| formula | symmetry | case | theory | remark | result |
|---|---|---|---|---|---|
| Y3Sc2InN6 | P3m1, #156 | - | PET-OMat-S (machine-learned potential) | - | polycrystalline shear modulus in the Voigt-Reuss-Hill approximation 104.7 GPa; Hill Young's modulus EH 259.0 GPa; elastic tensor component C11 319.7 GPa; elastic tensor component C12 95.49 GPa; elastic tensor component C13 81.16 GPa; elastic tensor component C33 325.0 GPa |
| BiGaO3 | R-3c, #167 | - | HSE06 | - | calculated Eg 3.5 eV |
| WVO4 | I-4m2, #119 | at a pressure of 5 GPa | PBE | - | density of states within about 0.2 eV of the Fermi energy 0.321 states/eV per atom |
| Mn3CoO4 | R-3m | - | MACE-MPA-0 (machine-learned potential) | - | volume 11 A^3/atom |
| Hf2V2Si3Ge | Pm, #6 | - | SevenNet-l3i5 (machine-learned potential) | - | K0 139 GPa |
| CuAu-ordered AlGaN2 | P-4m2, #115 | - | r²SCAN+D3(BJ) | - | volume 11 A^3/atom |
| MgCd3Zn2O6 | Cm, #8 | - | PBE | - | ΔHf -1.4 eV per atom |
| PdAu3Sn | P3m1, #156 | (0001) in-plane biaxial strain of -1.5% | r2SCAN | - | volume 19 A^3/atom |
| Ba2NaRuO6 | Fm-3m | - | PBE | - | elastic tensor component C12 48.96 GPa; elastic tensor component C44 36.67 GPa; Hill-averaged Poisson ratio 0.284; speed of sound (longitudinal, polycrystalline) 4.895 km s⁻¹; aggregate shear-wave velocity VS 2.688 km s⁻¹; Debye temperature (elastic) 366.4 K |
| ZrN | F-43m | - | r²SCAN+rVV10 | - | density of states within about 0.2 eV of the Fermi energy 0.323 states/eV per atom; average electron speed at the Fermi level 7.078 10⁵ m/s |
| TiSiO4 | Fmmm, #69 | - | MS2 | doubtful: it includes the strain energy of another functional's geometry | ΔHf -2.9 eV per atom |
| Sr2AlTaO6 | P4/mmm, #123 | - | HSE06@PBE | - | calculated Eg 3.0 eV |